DFT results

With PET-OMat-S (machine-learned potential), we obtain for Cu2SnTe3 in Imm2 an atomic volume of 29.4 A^3/atom.
Calculations on MgCdZnS₃ in No. 44 with rev-vdW-DF2 yield a calculated lowest direct bandgap of 1.867 eV.
Calculations on SrCuGa₃ in No. 107 with GGA-PBEsol yield a bulk resistivity at room temperature of 12.4 μΩ·cm.
With N12, we obtain for ZrNi₂Zn₃ in No. 191 an atomic volume of 13.9 A^3/atom.
Calculations on HfZrO₄ in No. 65 with PBE0 yield a calculated energy gap of 6.03 eV.
Calculations on ErTeF in P4/nmm with HSE12s yield a net magnetization of 0.90 μB/atom.
Calculations on ZrSSe in No. 62 with GGA-PBEsol yield an atomic volume of 20.9 A^3/atom.
With r²SCAN, we obtain for MgSc3Ir2 in P4/mmm a bulk resistivity at room temperature of 16.7 μΩ·cm.